First-principles data

formula	space group	case	method	remark	result
K3SbO3	P213	-	r²SCAN+rVV10	-	density 3.37 g/cc; energy relative to competing phases -78 meV atom⁻¹; E$_{coh}$ 3.72 eV atom⁻¹
rhombohedral Th$_{4}$CN$_{3}$	R-3m	-	r2SCAN	-	formation enthalpy -1.4 eV atom⁻¹
Ca8La8Pd48C	P4/mmm	no spin	r2SCAN	-	formation enthalpy -0.7 eV atom⁻¹
tetragonal Ca$_{5}$Si$_{2}$IF	I4/mcm	face: (0 0 1)	r2SCAN	-	area fraction of {001} facets in the Wulff shape 34 %
MgMn4N5	I4/m	-	r2SCAN	-	net magnetization 0.0 μ_B/atom
cubic AgSbO$_{3}$	F-43m	-	r2SCAN	-	density 6.79 g/cc; energy relative to competing phases -57 meV atom⁻¹; E$_{coh}$ 3.94 eV atom⁻¹
hexagonal In$_{2}$Hf$_{7}$N$_{8}$	P-6m2	(0001) slab	r2SCAN	-	surface energy σ 0.3 J m-2
monoclinic Ti$_{5}$V$_{4}$C$_{6}$	C2/m	(001) slab	r2SCAN	-	surface energy σ 2.3 J m-2
monoclinic NaCrV$_{4}$O$_{12}$	C2/c	-	r²SCAN+U	-	bulk modulus 97 GPa
tetragonal LiLu$_{2}$I$_{3}$	I4/mmm	-	r2SCAN	-	density 6.52 g/cc; energy relative to competing phases 136 meV atom⁻¹; E$_{coh}$ 3.36 eV atom⁻¹
orthorhombic Bi$_{2}$Ti$_{2}$O$_{7}$	Ima2	(121) slab	r2SCAN	-	surface energy σ 0.7 J m-2
Sr2IrO4	P-62m	-	r2SCAN	with most of the surface rearranged	mean specific surface energy of the Wulff polyhedron 1.04 J m-2; fraction of the Wulff shape covered by the predominant {hkl} family 33 %; equilibrium morphology flatness 1.09; elongation ratio of the Wulff shape 1; degree of sphericity of the equilibrium crystal habit 0.96; formation energy ΔE$_{f}$ for a 5 nm crystallite -2.014 eV atom⁻¹